DFT results

formula & symmetry & functional & remark & formation energy from the elements [eV atom⁻¹] & experiment \\
\hline
Li5Br4F & R-3m & PET-MAD-S 1.6 (machine-learned potential) & - & -2.00 & - \\
Al$_2$RhRu$_2$Ta & P4mm, no. 99 & DFT (PBEsol) & - & -0.69 & - \\
GaNi$_2$Pt & P4/mmm, no. 123 & LAK & doubtful: it includes the strain energy of another functional's geometry & -0.37 & - \\
SnSrP$_2$O$_8$ & C2/m, no. 12 & DFT (PBEsol) & - & -2.43 & - \\
KRbI$_2$O$_6$ & Pm, no. 6 & r2SCAN meta-GGA & - & -1.04 & - \\
TiCdLiNaO$_4$ & I-4, no. 82 & DFT (PBEsol) & - & -2.16 & - \\
WZrGe$_2$Si$_2$ & C2/m, no. 12 & r2SCAN meta-GGA & - & -0.16 & - \\
Rh$_4$Mg$_3$CaN$_4$ & I4/mmm, no. 139 & r2SCAN meta-GGA & - & -0.43 & - \\
PtRu$_3$Lu$_2$ & R-3m, no. 166 & WC & doubtful: it includes the strain energy of another functional's geometry & -0.53 & - \\
NbRu3RhAl3 & Amm2 & HSE06 hybrid DFT & doubtful: it includes the strain energy of another functional's geometry & -0.99 & - \\
HgCd$_2$MgS$_4$ & Pm, no. 6 & MS-PBEl & - & -0.68 & - \\
anatase titanium dioxide & I4$_1$/amd, no. 141 & HSE06 hybrid DFT & doubtful: it includes the strain energy of another functional's geometry & -3.26 & formation enthalpy -933.03 kJ/mol (anatase, 298 K) \\
CsFr$_2$I$_3$Cl$_6$ & C2/m, no. 12 & MS0 & - & -1.29 & - \\
TiZnLu$_2$O$_6$ & R-3, no. 148 & DFT-LDA & - & -3.28 & - \\
Zn$_5$CaS$_4$Se$_2$ & P3m1, no. 156 & optB86b-vdW & doubtful: it includes the strain energy of another functional's geometry & -0.94 & - \\
Al$_4$N$_2$PSb & Cm, no. 8 & N12 & doubtful: it includes the strain energy of another functional's geometry & -0.30 & - \\